First-principles data

BaAlF5 (P212121) | r2SCAN | formation energy from the elements: -4.08 eV atom⁻¹
Na$_{2}$GeSe$_{3}$ (P2$_{1}$/c, No. 14) | r2SCAN | formation energy from the elements: -0.90 eV atom⁻¹